First-principles data

The (110) face of NaCl-type barium monotelluride (22.6 Å film) was studied in HSE06@PBE, where its computed band gap equals 2.00 eV.
HfZrC$_2$ (P$\bar{6}$m2) was studied in r²SCAN, where its computed band gap equals 0.00 eV.
Within HSE06@PBE, bismuth trisulfide (R$\bar{3}$m) is found to have a computed band gap of 1.27 eV. When Bi2S3 (Pnma) is measured, the band gap is 1.3 eV (298 K).
The (100) face of Mg$_2$ZnO$_3$ (C2/m) (19.2 Å film) was studied in PBE+D3(BJ), where its computed band gap equals 2.45 eV.
The (001) face of scheelite-type hafnium germanate (10.6 Å film) was studied in HSE06@PBE, where its computed band gap equals 5.27 eV.
IrNiSi4 (R-3m) was studied in PBEsol, where its computed band gap equals 0.00 eV.
InGaSc$_2$O$_6$ (Cm) was studied in r²SCAN, where its computed band gap equals 3.20 eV.
The (100) face of Au$_9$HgSn$_2$ (C2) (13.1 Å film) was studied in PBE+D3(BJ), where its computed band gap equals 0.00 eV.